Simulation summary

PrAgGa2 intermetallic (R-3m, No. 166), (01-12) surface / RPBE / Ead of C using RPBE: 2.49 eV
ScPdSn intermetallic (P-62c, No. 190), (11-22) surface / RPBE / Ead of C using RPBE: 2.378 eV / ΔE_ads(CH3) at the RPBE level: 0.64 eV / RPBE-calculated ΔE_ads(C) − ΔE_ads(CH3): 1.74 eV
rhodium selenide RhSe2 (Pnma, No. 62), (101) surface / RPBE / Ead of C using RPBE: 3.43 eV
YPdGa2 intermetallic (Cmcm, No. 63), (010) surface / RPBE / Ead of C using RPBE: 2.345 eV / ΔE_ads(CH3) at the RPBE level: 0.87 eV / RPBE-calculated ΔE_ads(C) − ΔE_ads(CH3): 1.48 eV
ErPd3Zn2 (P63/mmc) / RPBE / Ead of C using RPBE: 4.145 eV / ΔE_ads(CH3) at the RPBE level: 1.40 eV / RPBE-calculated ΔE_ads(C) − ΔE_ads(CH3): 2.75 eV
alpha-Li2O, (111) surface / RPBE / Ead of C using RPBE: 5.05 eV
Dy2Rh2In (Immm), (112) surface / RPBE / Ead of C using RPBE: 2.72 eV
NiPt2Zn intermetallic (Cmmm, No. 65), (021) surface, slab: large / RPBE / Ead of C using RPBE: 2.07 eV / ΔE_ads(CO) at the RPBE level: -1.48 eV / RPBE-calculated ΔE_ads(C) − ΔE_ads(CO): 3.56 eV
CdAlSbTe (R3m), (11-20) surface / RPBE / Ead of C using RPBE: 3.77 eV
LiPd7 intermetallic (Fm-3m, No. 225), (111) surface / RPBE / Ead of C using RPBE: 2.08 eV
Cu3Au-type Pt3Sc, (111) surface, slab: large / RPBE / Ead of C using RPBE: 1.534 eV / ΔE_ads(CH3) at the RPBE level: 0.68 eV / RPBE-calculated ΔE_ads(C) − ΔE_ads(CH3): 0.86 eV
strontium silver phosphide SrAgP (P63/mmc, No. 194), (10-12) surface / RPBE / Ead of C using RPBE: 4.32 eV
indium gallium antimonide InGa2Sb3 (Cc, No. 9), (010) surface / RPBE (remark: relaxed again to a volume 9% larger than its try's) / Ead of C using RPBE: 4.64 eV
LaPdSn2 intermetallic (Cmcm, No. 63), (131) surface / RPBE / Ead of C using RPBE: 3.176 eV / ΔE_ads(CH3) at the RPBE level: 0.84 eV / RPBE-calculated ΔE_ads(C) − ΔE_ads(CH3): 2.34 eV
DyPdGa2 intermetallic (Cmcm, No. 63), (010) surface / RPBE / Ead of C using RPBE: 2.381 eV / ΔE_ads(CH3) at the RPBE level: 0.87 eV / RPBE-calculated ΔE_ads(C) − ΔE_ads(CH3): 1.51 eV
cementite (Fe3C), (001) surface, slab: large / RPBE / Ead of C using RPBE: 1.64 eV / Ead of O using RPBE: -0.58 eV / difference in energy of adsorption (C minus O) at the GGA-RPBE level: 2.22 eV
manganese cobalt germanide Mn2CoGe (Imm2, No. 44), (112) surface / RPBE (remark: relaxed again into space group I-4m2) / Ead of C using RPBE: 1.844 eV / ΔE_ads(CH3) at the RPBE level: 0.58 eV / RPBE-calculated ΔE_ads(C) − ΔE_ads(CH3): 1.26 eV
CdMgPo2 (R3m, No. 160), (11-20) surface / RPBE (remark: relaxed again to a volume 9% larger than its try's) / Ead of C using RPBE: 5.45 eV
Nb3In intermetallic (Pm-3n, No. 223), (211) surface / RPBE / Ead of C using RPBE: 0.63 eV
NaAu2Zn3 intermetallic (P6/mmm, No. 191) / RPBE (remark: relaxed again to a volume 9% larger than its try's) / Ead of C using RPBE: 3.61 eV
C15 Ni2La (Fd-3m, No. 227) / RPBE (remark: +0.97 eV on another face) / Ead of C using RPBE: 1.33 eV
In4Se5S (C2/m, No. 12), (001) surface / RPBE (remark: relaxed again to a volume 12% larger than its try's) / Ead of C using RPBE: 4.22 eV
stannite CdCu2SiTe4, (001) surface / RPBE (remark: relaxed again to a volume 8% larger than its try's) / Ead of C using RPBE: 4.42 eV
FePd7 intermetallic (Fm-3m, No. 225), (111) surface / RPBE / Ead of C using RPBE: 2.53 eV